Ti2CoCuAl4 (R-3m), neutral Al vacancy (8-fold site), 32-atom cell | hybrid DFT (HSE06) | near-Fermi-level density of states (DOS, window half-width ≈ 0.4 eV) 0.287 states/eV per atom | spin polarisation of the electronic states near the Fermi level 23.29 % | net magnetic moment of the simulation cell (spin only) 10.33 μB | highest spin magnetic moment among all atomic sites 1.785 μB
ordered Mg0.5Zn0.5Te0.125Se0.875 (No. 6) | hybrid DFT (HSE06) | density ρ 4.242 g cm⁻³ | mean nearest-neighbour distance 2.509 angstrom | a-axis length 6.790 angstrom | unit-cell parameter b 8.336 angstrom | lattice constant c 7.187 angstrom | lattice angle β of the conventional cell 90.12 °
Pb2CdSnSe4 (No. 166), neutral lead on the tin site (Pb_Sn), 32-atom cell, μi = μi(pure element) | r2SCAN+SOC (remark: doubtful: it includes the strain energy of another functional's geometry) | E_form -0.31 eV
FeAuZn(001) surface (No. 129), 9.5 Å slab | HSE12s (remark: doubtful: it includes the strain energy of another functional's geometry) | specific surface energy 0.95 J/m^2